NbRu2Al [Fm-3m], W substituting for Nb, 1 in 8 by r2SCAN meta-GGA → substitution energy 1.33 eV
Hf$_4$Nb$_2$TiC$_7$ [Imm2, no. 44], N substituting for C (site 3 of 7), substitution level 1/14 by HSE06 hybrid DFT → D(E) averaged from about 0.4 eV below to about 0.4 eV above E$_F$ 0.194 states/eV per atom
MgC$_2$ [P4$_2$/mnm, no. 136], Au substituting for Mg, substitution level 1/16 by DFT (PBEsol) → net magnetic moment of the simulation cell (spin only) 1 μ_B, maximum atom-resolved spin moment 0.335 μ_B
PtAu$_3$ [Pmmm, no. 47], (110) facet, 7.0 Å thick by TM → vacuum work function 5.32 eV
HfTaSe$_2$Te$_2$ [P2/m, no. 10] by rVV10 → softest optical mode frequency at q = 0 (negative if unstable) 66.87 cm^-1
BaCaAs2 [P-6m2], (11-20) surface, 7.1 Å film by PET-OMat-S+D3(BJ) (machine-learned potential) → surface energy σ 0.84 J/m²
alpha-Ti$_3$C$_2$Si, Ga substituting for Si, substitution level 1/8 by DFT (PBEsol) → D(E) averaged from about 0.4 eV below to about 0.4 eV above E$_F$ 0.293 states/eV per atom
SrZnOTe [P6$_3$mc, no. 186], (11$\bar{2}$0) facet, 6.2 Å thick by r²SCAN+D4 → calculated energy band gap 2.91 eV
I [C2, no. 5], neutral monovacancy (site 1 of 4), 24-site supercell by rVV10 → net magnetic moment of the simulation cell (spin only) 0.995 μ_B, maximum atom-resolved spin moment 0.150 μ_B
Al2BAs3 [I-4m2], neutral Al vacancy, 30-atom cell, from the pure elements by DFT (PBEsol) → formation energy E$_f$ 2.43 eV
BeZn3Te4 [I-42m], (100) surface, 6.0 Å film by r²SCAN+D3(BJ) → electron affinity 4.52 eV
BaAg$_2$Ge$_2$ [I4/mmm, no. 139], Ga substituting for Ge, 25% Ga substitution by HSEsol → D(E) averaged from about 0.4 eV below to about 0.4 eV above E$_F$ 0.305 states/eV per atom
CaCo$_4$As$_2$, (100) slab, ca. 14 Å thick, in the ordered crystal's own setting, outermost As sites occupied by Sb by DFT (PBEsol) (remark: doubtful) → magnetic moment per atom 0.33 μB per atom
BaMgAu$_2$ [R$\bar{3}$m, no. 166] by DFT (PBEsol) (remark: without LO-TO splitting) → highest Γ-point phonon frequency 255 cm^-1
Nb$_3$WC$_4$ [Fmm2, no. 42] by DFT-LDA (remark: doubtful: it includes the strain energy of another functional's geometry) → mixing enthalpy with respect to P$\bar{6}$m2 WC and P$\bar{6}$m2 NbC 7.118 meV per atom
Rb3RhH6 [Fm-3m], (110) surface, 6.1 Å film by optB86b-vdW (remark: doubtful: it includes the strain energy of another functional's geometry) → surface energy σ 0.41 J/m²
Pb$_7$Se$_2$Te$_5$ [P$\bar{1}$, no. 2], Sn substituting for Pb (site 1 of 4), substitution level 1/14 by DFT (PBEsol) → calculated largest eigenvalue gap in the neighborhood of the Fermi level 0.326 eV, calculated ε(lowest unoccupied) − ε(highest occupied) 0.326 eV
WSnS$_4$ [C2/m, no. 12], isolated sheet, number of layers: 1 by r²SCAN+rVV10 → D(E) averaged from about 0.2 eV below to about 0.2 eV above E$_F$ 0.278 states/eV per atom
Ta$_2$RuCoSi$_2$ [R$\bar{3}$m, no. 166] by r2SCAN meta-GGA → cell parameter a 3.932 angstrom, c lattice constant 21.72 angstrom
RuNiCu$_8$Al$_2$ [P3m1, no. 156], Pt substituting for Ni, substitution level 1/4 by r²SCAN+rVV10 → D(E) averaged from about 0.4 eV below to about 0.4 eV above E$_F$ 0.501 states/eV per atom
orthorhombic B1 Rh2 Zn1 [Cmcm], (110) slab, 11.2 Å film by r2SCAN meta-GGA → surface energy σ 2.16 J/m²
Ti2Cu3Al [Cmmm], (100) surface, 6.2 Å film by DFT (PBEsol) → surface energy σ 1.88 J/m²
La$_4$Cs$_4$SeS$_3$Te$_4$ [R3m, no. 160] by PET-OMAD-S (machine-learned potential) → mean atomic volume 36.5 Å^3/atom
YZnAsO [R-3m], (11-20) surface, 7.8 Å film by SOGGA (remark: doubtful: it includes the strain energy of another functional's geometry) → surface energy σ 0.89 J/m²
Sc2Ni2Pd2ZnCd [P-4m2] by r2SCAN meta-GGA → cell parameter a 4.352 angstrom, c lattice constant 6.531 angstrom, density ρ 8.025 g/cm3, ⟨d$_{NN}$⟩ 2.694 angstrom, average distance between Ni and its 12 nearest neighbours 2.840 angstrom
Mo5Ag [C2/m] by DFT (PBEsol) → enthalpy of formation 0.29 eV per atom
Si$_2$GeSb$_3$Te$_9$ [Cm, no. 8] by rev-vdW-DF2 → mean atomic volume 29.5 Å^3/atom
Ni9SiSb2 [P4/mmm], neutral Sb-on-Si antisite, 48-atom cell by r2SCAN meta-GGA → D(E) averaged from about 0.4 eV below to about 0.4 eV above E$_F$ 0.681 states/eV per atom
SrPdAl$_3$, (100) slab, ~13 Å thick, outermost Al replaced by Sn by r2SCAN meta-GGA → vacuum work function 3.87 eV
Sc$_6$IrAs$_2$ [P$\bar{6}$2m, no. 189], (10$\bar{1}$0) facet, 6.3 Å thick by HSE12s → D(E) averaged from about 0.2 eV below to about 0.2 eV above E$_F$ 0.713 states/eV per atom
Ag2AuVSe4 [P-42m] by SCAN+rVV10 → mean atomic volume 26.9 Å^3/atom
BaMgPdAl [R3m], (11-20) surface, 6.7 Å film by r²SCAN+SOC → surface energy σ 0.78 J/m²